First-principles data

LDA predicts that NaTlSe2S in Cm (remark: doubtful: it includes the strain energy of another functional's geometry) has an E_mix (ref. NaTlS3 and NaTlSe3, both Cm) of 32.34 meV/atom.